Calculated properties

Compound; Case; Functional; Remark; Result
Au interstitial in a-Pd80Si20; relaxed from the largest voids, mean over sites; RPBE on r2SCAN geometries; "not checked against measurements; a learned potential made the glass; other atoms move most in some hops"; E_sol(TS) of the lowest-barrier hop, ref. bulk Au 1.41 eV
Zr interstitial in a-Ni60Nb40; relaxed from the largest voids, mean over sites; PBEsol on r2SCAN geometries; "not checked against measurements; a learned potential made the glass; other atoms move most in some hops"; E_sol(TS) of the lowest-barrier hop, ref. bulk Zr 2.40 eV
Hf interstitial in a-Ta50Si20N30; relaxed from the largest voids, mean over sites; RPBE on r2SCAN geometries; "the same calculation in r2SCAN missed its lab check; a learned potential made the glass; other atoms move most in some hops; an estimate, as the glass settled further at some sites; a lower path may be missing; single hops understate the barrier to diffusion"; E_sol(TS) of the lowest-barrier hop, ref. bulk Hf 2.03 eV
In interstitial in a-Ta36Si14N50; relaxed from the largest voids, mean over sites; RPBE on r2SCAN geometries; "the same calculation in r2SCAN missed its lab check; a learned potential made the glass; other atoms move most in some hops; the glass settled further at some sites; an estimate, as the glass settled further at some sites; single hops understate the barrier to diffusion"; E_sol(TS) of the lowest-barrier hop, ref. bulk In 3.55 eV